{"compound": "aminated monoclinic HfO2(001) with 3.8 × 10¹⁴ cm⁻² bridging NH2 and 3.8 × 10¹⁴ cm⁻² bridging OH", "system": "surface Hf atom (bonded to 5 O and N, and to N of the adsorbate; 1.1 Å below the adsorbate-free surface's top heavy atom) beside the adsorbed product of the step N-H* + Hf(NMe2)4 → N-Hf(NMe2)3* + HNMe2, θ = 0.95 nm⁻²", "method": "PBEsol ΔSCF on r2SCAN+rVV10 geometries", "remark": "its lab check passed, but had no case like this; the surface is metastable, as it has a lower form; its calibration, in a metal, may not carry over; the product may have lower forms; less sure for a transition metal in a compound", "EB(Hf 4f7/2) (adsorbate-free surface E_vac = 0, calibrated to one experimental line) [eV]": 20.18}